DFT results

compound & symmetry & case & functional & remark & result & experimental value \\
\hline
bulk crystalline AlF$_{3}$ & R-3c & etch reaction AlF3(s) + 2 C2H6(g) → AlF(C2H5)2(g) + 2 HF(g) & ωB97M-V//r2SCAN+rVV10 & only r2SCAN+rVV10 has a lab check's verdict & total reaction energy per atom removed 7.13 eV & - \\
wurtzite GaN with Ca on 25% of the cation sites and Sn on 25% of the cation sites & - & stress-free, one quasi-random Ga24Ca12Sn12N48 cell, single domain & r²SCAN & not checked against measurements; the gap is narrow, which makes responses unsure & e$_{33}$ 1.19 C/m2; e$_{31}$ -0.48 C/m2; e$_{15}$ -0.31 C/m2; effective thin-film piezoelectric coefficient e$_{31}$,f -1.01 C/m2 & - \\
SiClF$_{2}$ on the Si-terminated (111) surface of NiSi$_{2}$ & - & - & rev-vdW-DF2 & - & shortest Si-Si bond length at the adsorbate/surface interface 2.33 angstrom; d_F–Si of the adsorbed species 1.60 angstrom; d_Si–Cl of the adsorbed species 2.06 angstrom & - \\
amorphous 2:1:1 indium-gallium-zinc oxide & - & In atom (neighbours O at 2.19, 2.20, 2.21, 2.21, 2.23 and 2.29 Å; nearest metal Zn at 3.25 Å; 3.28 Å from the defect) at interstitial H (charge 0; as H on metal; nearest metals Zn at 1.8 Å, Zn at 1.9 Å, In at 2.0 Å, Zn at 2.4 Å and Ga at 3.2 Å) & r²SCAN & a learned potential made the glass; this form is never the stable one in HSE06 & site-projected s spin magnetisation (PAW sphere) -0.001 electrons; p-projected spin density integrated over the atomic PAW sphere -0.001 electrons; on-site d spin population (PAW sphere) 0.001 electrons & - \\
isolated neutral Pd–Ba diatomic system & - & collision treated classically, repulsive wall only, lowest state found, as a function of relative translational energy & scalar-relativistic MP2 & not checked against measurements; less sure, as one determinant describes the pair poorly & transport cross-section σ$_{tr}$ at E = 1000 eV 2.03 Å² & - \\
hcp Ca & P63/mmc & - & RPBE & - & unit-cell edge length a 3.9734 angstrom; unit cell dimension c 6.5342 angstrom & a = 3.99 Å (hcp, Mg type) \\
splitting of chemisorbed AlH$_{2}$Cl into adsorbed AlH$_{2}$ and a chlorine adatom on Al-terminated Al$_{3}$Ti(110) & - & - & optB88-vdW//rev-vdW-DF2 & the same calculation in rev-vdW-DF2 missed its lab check & activation energy from the adsorbed reactant 0.31 eV; transition-state energy referenced to the vapor-phase reactant -1.52 eV & - \\
gaseous CaI2 & - & name: calcium diiodide & ωB97X-D3(BJ) & - & r(Ca-I) (center to ligand) 2.781 angstrom; I-Ca-I bond angle 180 ° & - \\
substitutional W_Hf defect at the (010) 180° domain wall of Pca2_1 HfO$_{2}$ & - & locally Pbca wall with tetragonal-mode reversal but no polar-layer shift, one q = +2 defect per 106 Å² of wall, located at (0, 0, 0) in the non-polar parent cell & LDA on r2SCAN+rVV10 geometries & not checked against measurements; uncorrected for its images' field, which can attract the wall & E$_{b}$ to the domain wall (positive if attractive) -0.008 eV; magnitude of the defect energy difference between the two domains 0.001 eV & - \\
the reaction 2 WOF4(g) + 3 SiHCl3(g) + 3 H2(g) → W(s) + WO2F2(g) + 3 SiF2(g) + 9 HCl(g) & - & - & rev-vdW-DF2 & this method missed its lab check, putting depositions too far uphill & ΔE$_{elec}$ of reaction 7.36 eV; Δ$_{r}$G at 200 °C, p$_{i}$ = 1 bar for every gas 3.41 eV; Δ$_{r}$G at 300 °C, p$_{i}$ = 1 bar for every gas 2.63 eV; Δ$_{r}$G at 400 °C, p$_{i}$ = 1 bar for every gas 1.85 eV & - \\
polar orthorhombic (Pca21) ZrO2 with Ni on 3.12% of the cation sites and compensating vacancies on 1.56% of the O sites & - & stress-free, one quasi-random Zr31NiO63 cell & r2SCAN+rVV10 & - & mean Born dynamical charge of Ni 2.14 e; mean Born dynamical charge of Zr 5.35 e; mean Born dynamical charge of O -2.67 e & - \\
SiO$_{2}$ (amorphous, Si-CH$_{3}$ coverage 4.1 nm⁻²) & - & Hf atom (bonded to 4 O, and to O of the surface) of intact adsorbed Hf(OMe)4, areal coverage of 0.69 per square nanometer & r2SCAN ΔSCF on r2SCAN+rVV10 geometries & its lab check passed, but had no case like this; one small patch, and a learned potential made the glass; its calibration, in a metal, may not carry over; less sure for a transition metal in a compound & Hf 4f7/2 core-level binding energy (CLBE, from the surface's pre-adsorption vacuum level, aligned to one measured peak) 21.47 eV & - \\
HfOF$_{2}$ (amorphous) & - & top Hf atom (originally bonded to 6 F) carrying 2 Cl (the surface has 2 F fewer), lateral cell area of 1.39 nm² & r2SCAN+rVV10 & one site of one small amorphous model & atomic charge of Hf from Bader analysis 2.71 e; total Bader charge of the ligands -1.25 e; displacement of the Hf atom toward the vacuum -0.12 angstrom; minimum Hf-surface bond length 1.98 angstrom; number of surface atoms still bonded to the Hf atom 4 & - \\
splitting of chemisorbed CHCCHCCF$_{2}$ into adsorbed CCCHCCF$_{2}$ and a hydrogen adatom on Al-terminated θ-CuAl$_{2}$(001) & - & - & RPBE//rev-vdW-DF2 & - & activation energy from the adsorbed reactant 1.84 eV; transition-state energy referenced to the vapor-phase reactant -1.09 eV & - \\
zirconium at the Σ11 (332)[1-10] symmetric tilt boundary of body-centered cubic Mo & - & substitutional at a Mo site 1.9 Å from the GB plane, one solute per 0.93 nm² & r²SCAN & this method missed its lab check & solute binding energy relative to a substitutional site in bulk Mo, negative if bound 0.37 eV & - \\
gaseous Ga(OH)3 & - & name: trihydroxogallium & ωB97M-V//ωB97X-D3(BJ) & - & O 2p character of the orbital vacated on vertical ionization 99 %; hole-orbital RMS radius (vertical ionisation) 1.7 angstrom & - \\
the aqueous cleavage of the Ge-Te bond of GeH2(OH)-TeGeH3 (a cluster model of GeTe) by HF & - & 3 further explicit waters, etchant at 1 mol/L, associative path & r2SCAN-D4/SMD//B3LYP-D4 & this method missed its lab check; the change with temperature is unreliable & lg(k/s⁻¹) per bond from Eyring theory at 80 °C and c(etchant) = 1 mol/L 2.2 & - \\
BHCl$_{2}$* dissociation to BHCl* + Cl* at the (0001) surface of cobalt & - & - & RPBE//rev-vdW-DF2 & - & activation energy from the adsorbed reactant 0.16 eV; transition-state energy referenced to the vapor-phase reactant -0.39 eV & - \\
surface reaction Rh(CH$_{2}$CHCH$_{2}$)(CO)$_{2}$_ads → Rh(CH$_{2}$CHCH$_{2}$)(CO)_ads + CO_ads over Rh(111) & - & - & optB88-vdW//rev-vdW-DF2 & the same calculation in rev-vdW-DF2 missed its lab check & activation energy from the adsorbed reactant 0.26 eV; transition-state energy referenced to the vapor-phase reactant -2.99 eV & - \\
aqueous conversion of [Cu(NO3)(H2O)3] (tetrahedral, singlet, ligand bound by 1 O) to [Cu(NO3)(H2O)2] (T-shaped, singlet, ligand bound by 1 O) & - & balanced by liquid water; ligand, in any protonation state: nitrate & PBE0-D3(BJ)/SMD//B3LYP-D4 with no outer waters & not checked against measurements & ΔG⦵ at 25 °C -4.0 kJ/mol & - \\
a-Al$_{2}$O$_{3}$ with a surface OH coverage of 7.2 per nm² & - & reaction OH* + PhPO3H2 → C6H6O3P* + H2O (PhPO3H2 = phenylphosphonic acid), at a gas pressure of 10 Pa, in a 1.11 nm² simulation cell & transition-state theory on HSE06-D3(BJ)//r2SCAN+rVV10 & r2SCAN+rVV10 missed its lab check on sticking probabilities; one patch of a glass that a learned potential made; the slab has a lower form; with estimated vibrations & lg(k$_{rev}$/s⁻¹), T = 250 °C 9.6; log10 γ (γ = reaction probability per collision) at 250 °C 0.0 & - \\
interstitial oxygen in amorphous indium gallium zinc oxide (In:Ga:Zn = 1:3:6) & - & at a site where it rests at charge 0 as a peroxide ion, with O bonded to Ga at 2.25 Å, In at 2.27 Å, and O bonded to Ga at 1.92 Å, Zn at 2.03 Å, Zn at 2.27 Å & HISS & a learned potential made the glass; not checked against measurements, and a related check on crystals missed; a single hole may be bound too weakly; one site in one model & U_eff -0.91 eV & - \\
4H-SiC & - & H-N pair (H$_\text{i}$–N$_\text{i}$), 4H polytype, charge +1, spin 1/2, about Cs symmetry, nucleus: Si with 1 N at 1.77 Å and 3 C at 1.82 to 1.88 Å, 1.77 Å from the atom with the most spin & r2SCAN on HSE06 geometries & the isotropic part lacks core polarization & isotropic hyperfine constant a(²⁹Si) 13.5 MHz; ²⁹Si dipolar hyperfine coupling T (A∥ = a$_{iso}$ + 2T) -0.23 MHz & - \\
sixth transition state in the aqueous cleavage of the Si-N bond of Si(NH2)3-NHSi(CH3)3 (a cluster model of SiCN) by acid hydrolysis with H3O⁺ & - & 3 further explicit waters, etchant at 1 mol/L, associative path; at this point: Si-N breaks & B3LYP-D4/C-PCM & the vibrations don't confirm a saddle & Si–N(leaving group) distance 3.185 angstrom; magnitude of the unstable-mode frequency 29 cm-1 & - \\